Simulation summary

[HSE06] CaPtWO6 (space group P312), using the SrPtWO6 cell parameters: theoretical band gap = 3.53 eV
[HSE06] Ba2SiO4 (space group P21/m): theoretical band gap = 5.98 eV
[HISS+SOC] ZnCuSi (space group F-43m), on the lattice of AuCuSi: theoretical band gap = 0.00 eV
[r2SCAN] RbAgH3 (space group I4/mmm), using the KAgH3 cell parameters: theoretical band gap = 0.44 eV
[LDA] Tl2H2I3Br (space group Fmm2), biaxially strained by -0.5% in the (001) plane: theoretical band gap = 1.18 eV
[LDA] YLuNi2Sb2 (space group P-4m2): theoretical band gap = 0.25 eV
[HSE06] BaAu2SiSe4 (space group I222): theoretical band gap = 1.65 eV
[rVV10] InGa2AlSb4 (space group Pmm2): theoretical band gap = 0.00 eV